α-quartz SiO2, F_{i}-N_{O} pair, charge +1, spin 1/2, about C1 symmetry, nucleus: O with 2 Si at 1.58 to 1.64 Å, 2.68 Å from the atom with the most spin by r²SCAN on HSE06 geometries (remark: in a test radical the isotropic part was over 25% off the all-electron value) -> isotropic part of the ¹⁷O hyperfine tensor -3.47 MHz, electron–nuclear dipolar coupling constant T for ¹⁷O (A∥ = A_iso + 2T) -4.99 MHz
InGaZnO4 (amorphous, low density, 5.53 g/cm³), O atom (bonded to 2 In and 2 Zn; 3.85 Å from the defect) at an O vacancy (charge 0; the missing O was bonded to 3 In and 1 Ga; nearest metals In at 2.2 Å, Ga at 2.2 Å, In at 2.4 Å, In at 2.8 Å and In at 3.0 Å) by LAK on r²SCAN geometries (remark: such values missed their lab check; a learned potential made the glass) -> C_Q(¹⁷O) -3.33 MHz
β-Si3N4(0001) with 6.0 OH/nm² and 6.0 NH/nm², reaction O-H* + Hf(MeCp)2Me2 → O-Hf(MeCp)2Me* + CH4 (Hf(MeCp)2Me2 = dimethylbis(methylcyclopentadienyl)hafnium), 1.50 nm² periodic slab, gas held at 10 Pa by transition-state theory on r²SCAN+rVV10 (remark: this method missed its lab check on sticking probabilities; the slab has a lower form) -> Arrhenius activation energy referenced to the adsorbed state at 250 °C 0.44 eV, log10(ν / s⁻¹) of the reaction out of the adsorbed state at 250 °C 12.4, log10(k/s⁻¹) from the adsorbed state at 250 °C 8.2, log10 of the back-reaction rate constant in s⁻¹ at 250 °C -10.2, log10 of the reactive uptake coefficient at 250 °C -3.2
reaction AlH(dmap)* → Al(dmap)* + H* on Al-terminated θ-CuAl2(001), dmap: 1-dimethylamino-2-propoxide by rev-vdW-DF2 (remark: this method puts whole depositions too far uphill) -> reaction energy for separately adsorbed reactants and products 0.39 eV
fluorite CaF2, Sb_{Ca} defect, chemical potentials referenced to the elemental phases by r²SCAN with HSE06 band edges (remark: not checked against measurements) -> formation energy with the Fermi level at midgap 6.67 eV, preferred defect charge q with the electron chemical potential at mid-gap 1 e
an O vacancy near the interface of amorphous HfO2 on amorphous InGaZn4O7, 2.9 Å into the amorphous InGaZn4O7 from interface 2, total charge 0, reaction: the O vacancy + H2 → 2 H on its cations by r²SCAN+rVV10 (remark: one path at one site in one model; the reactants have a lower arrangement; not checked against measurements) -> activation energy of the forward reaction 0.42 eV, energy of reaction (final minus initial state) -0.98 eV
cubic B1 N1 (F-43m), under [111] uniaxial tensile stress by RPBE -> true stress in tension at 10% strain 52.0 GPa, true stress in tension at 10.6% strain 51.0 GPa, true stress in tension at 11.2% strain 49.2 GPa, true stress in tension at 12.5% strain 34.8 GPa
tetragonal Sc1 Zn12 (I4/mmm), cell and coordinates from the r²SCAN meta-GGA by LAK + Boltzmann transport with a constant mean free path (remark: not checked against measurements) -> orbital MR (B ⊥ I, Bλ = 100 T nm, three-axis average) 2.9 %, orbital MR (B ⊥ I, Bλ = 1000 T nm, three-axis average) 72 %, orbital Δρ/ρ (B ∥ I, three-axis average, Bℓ = 100 T nm) 1.8 %, orbital Δρ/ρ (B ∥ I, three-axis average, Bℓ = 1000 T nm) 32 %
gas-phase dissociation AlCl(NMe2)⁻ → AlCl⁻ + NMe2 by ωB97M-V//ωB97X-D3(BJ) (remark: not checked against measurements) -> energy of dissociation at 0 K 3.54 eV
fluorinated m-ZrO2(-111) at a coverage of 18.0 F atoms nm⁻², surface F atom (bonded to 2 Zr; 0.9 Å below the surface's top heavy atom; one of 9 alike) by PBEsol ΔSCF on r²SCAN+rVV10 geometries (remark: its lab check passed, but had no case like this; the surface is metastable, as it has a lower form) -> F 1s photoelectron peak position on a vacuum-referenced binding-energy scale calibrated with one experimental line 691.76 eV
elementary step HCOOH* → COOH* + H* on CH2CHCH2-covered Mo(110) with 2.7 preadsorbed CH2CHCH2 per nm², simulation cell of 1.12 nm² in the surface plane by rev-vdW-DF2 (remark: this method missed its lab check on clean surfaces' barriers; any barrier to entering the layer is left out) -> E_TS relative to the gas-phase reactant -1.13 eV
MoO2Cl2 + SiH4 → MoO2(SiH3)Cl + HCl silylation transition state in the gas phase, on the singlet potential energy surface by ωB97X-D3(BJ) -> d(H–Cl) of the forming bond 1.45 angstrom, Mayer bond order (MBO) of the H–Cl bond being formed 0.55
Co(NO) adsorbed on Co(0001) by rev-vdW-DF2 (remark: a ligand is bound by another atom than usual) -> net adsorbate charge (Bader partitioning of the electron density) -0.56 e, work-function difference between the surface with and without the adsorbate, one adsorbate per 0.85 nm² -0.18 eV, ω_max of the adsorbate (harmonic) 1065 1/cm
wurtzite AlN (P6_3mc), Vac_{Al}-Mg_{Al} pair, charge-state-specific ground-state geometry by hybrid DFT (HSE06) (remark: the spin is unsure; not checked against measurements) -> V_rel (q = 0) 10.9 Å3, dE_f/dε for biaxial strain in the (001) plane, tension positive, q = 0 -245 meV/%, lowest slope of formation energy vs. tensile strain among defect orientations, uniaxial stress along [100], charge 0 -88 meV/%, maximum ∂E_form/∂ε over orientations, uniaxial tension along [100] with lateral relaxation, charge state 0 -87 meV/%
[Ce(SO4)(H2O)7]+ (solvent: water), dodecahedral, doublet, ligand bound by 1 sulfuryl O; ligand, in any protonation state: sulfate by B3LYP-D4/C-PCM with 12 explicit outer waters -> mean bond length from Ce to the ligand's sulfuryl O 2.518 Å, average Ce–OH₂ bond length 2.579 angstrom, number of hydrogen bonds donated to outer-sphere water molecules 12, n_HB accepted from outer-shell waters 8
W(110) with 0.9×10¹⁴ cm⁻² I adsorbed on the terrace, etch step *WI2 + *I → WI3(g) (the W is an adatom, and takes I from the terrace), lateral cell area of 1.13 nm² by rev-vdW-DF2//r²SCAN+rVV10 (remark: not checked against measurements; other bonds change too) -> forward activation energy 0.83 eV, E_a,rev (from the adsorbed products) 0.53 eV